## reactant complex of the gas-phase ligand exchange Cu(Me-amd) + Si2H6 → CuH + CH3NC(CH3)N(CH3)SiH2SiH3, singlet; Me-amd: N,N'-dimethylacetamidinate
ωB97X-D3(BJ) results
S_rel (298 K, 1 bar, separated reactants as zero): -155.9 J/(mol K)
r(Cu-Si) for the shorter additional inter-reactant bond: 2.24 Å
Mayer bond order of the shorter additional Cu-Si bond between the two reactants: 0.67
r(Cu-Si) for the longer additional inter-reactant bond: 2.27 Å
MBO(Cu–Si) for the longer additional inter-reactant bond: 0.67
sum of Hirshfeld charges on the atoms of the first reactant: 0.11 e

## intermediate of the gas-phase ligand exchange Ni(CH2CHCH2)Cp + AlCl3 → NiCpCl + Al(CH2CHCH2)Cl2, spin multiplicity 1, containing both the breaking and the forming bonds
ωB97X-D3(BJ) results
remark: spin-contaminated
S_rel (298 K, 1 bar, separated reactants as zero): -170.0 J/(mol K)
sum of Hirshfeld charges on the atoms of the first reactant: 0.24 e
magnitude of the net spin population on the first reactant's atoms: 0.01

## product complex of the gas-phase protolysis Ir(EtCp)(cod) + N2H4 → Ir(NH2NH)(cod) + EtCpH, singlet; EtCpH: 1-ethylcyclopentadiene, cod: 1,5-cyclooctadiene
ωB97X-D3(BJ) results
S_rel (298 K, 1 bar, separated reactants as zero): -191.4 J/(mol K)
sum of Hirshfeld charges on the atoms of the first reactant: -0.08 e

## entrance complex for the Zn(CH2)(CH3) + CH4 abstraction channel of the gas-phase Zn(CH3)2 + CH3 reaction, doublet spin state
ωB97X-D3(BJ) results
S_rel (298 K, 1 bar, separated reactants as zero): -98.1 J/(mol K)
d(Zn–C) of the additional bond between the reactants: 2.62 Å
Mayer bond order of the additional Zn–C bond between the two reactants: 0.22
sum of Hirshfeld charges on the atoms of the first reactant: -0.07 e
net spin population (α − β) on the first reactant moiety: 0.15

## entrance complex for the MoO2Cl + CH3Cl abstraction channel of the gas-phase MoO2Cl2 + CH3 reaction, doublet spin state
ωB97X-D3(BJ) results
S_rel (298 K, 1 bar, separated reactants as zero): -118.2 J/(mol K)
d(Mo–C) of the additional bond between the reactants: 3.03 Å
Mayer bond order of the additional Mo–C bond between the two reactants: 0.21
sum of Hirshfeld charges on the atoms of the first reactant: -0.06 e
net spin population (α − β) on the first reactant moiety: 0.13

## reactant complex of the gas-phase abstraction Ir(MeCp)(chd) + NH2 → Ir(cyclo[C(CH2)CHCHCHCH])(chd) + NH3, doublet; chd: 1,3-cyclohexadiene
ωB97X-D3(BJ) results
S_rel (298 K, 1 bar, separated reactants as zero): -115.7 J/(mol K)
sum of Hirshfeld charges on the atoms of the first reactant: 0.02 e
net spin population (α − β) on the first reactant moiety: 0.01

## reactant complex of the gas-phase abstraction CuCl + CH3 → Cu + CH3Cl, doublet spin state
ωB97X-D3(BJ) results
S_rel (298 K, 1 bar, separated reactants as zero): -115.3 J/(mol K)
d(Cu–C) of the additional bond between the reactants: 1.91 Å
Mayer bond order of the additional Cu–C bond between the two reactants: 0.96
sum of Hirshfeld charges on the atoms of the first reactant: 0.11 e
net spin population (α − β) on the first reactant moiety: 0.64

## MoCl5···SiH3OSiOSiH3 pre-reactive complex leading to Mo(SiCl(OSiH3)2)Cl4 in the gas phase, doublet; second reactant: a molecular model of a twofold Si, which is a silylene; surface modeled: silica
ωB97X-D3(BJ) results
S_rel (298 K, 1 bar, separated reactants as zero): -201.3 J/(mol K)
d(Mo–O) of the additional bond between the reactants: 2.13 Å
Mayer bond order of the additional Mo–O bond between the two reactants: 0.35
sum of Hirshfeld charges on the atoms of the first reactant: 0.06 e
net spin population (α − β) on the first reactant moiety: 0.97

## product complex of the gas-phase ligand exchange Pt(acac)2 + SiH2Cl2 → Pt(acac)Cl + SiH2ClOC(CH3)(CHC(CH3)(O)), singlet; acac: acetylacetonate
ωB97X-D3(BJ) results
S_rel (298 K, 1 bar, separated reactants as zero): -160.5 J/(mol K)
d(Pt–Cl) of the additional bond between the reactants: 2.32 Å
Mayer bond order of the additional Pt–Cl bond between the two reactants: 0.57
sum of Hirshfeld charges on the atoms of the first reactant: 0.22 e

## the reactant complex of the gas-phase protolysis ZnCl2 + H2O2 → Zn(OOH)Cl + HCl, singlet
ωB97X-D3(BJ) results
S_rel (298 K, 1 bar, separated reactants as zero): -124.6 J/(mol K)
sum of Hirshfeld charges on the atoms of the first reactant: -0.10 e

## exit-channel complex of the gas-phase WO2Cl2 + H → WO2Cl + HCl abstraction, doublet spin state
ωB97X-D3(BJ) results
S_rel (298 K, 1 bar, separated reactants as zero): -77.8 J/(mol K)
sum of Hirshfeld charges on the atoms of the first reactant: -0.16 e
net spin population (α − β) on the first reactant moiety: 0.98

## reactant complex of the gas-phase reaction Si(CH3)3(NHSi(CH3)3) + HOSiH2OSiH2OH → Si(CH3)3(OSiH2OSiH2OH) + Si(CH3)3(NH2), singlet; second reactant: a molecular model of a pair of neighbouring silanols; surface modeled: silica
ωB97X-D3(BJ) results
S_rel (298 K, 1 bar, separated reactants as zero): -198.0 J/(mol K)
sum of Hirshfeld charges on the atoms of the first reactant: 0.09 e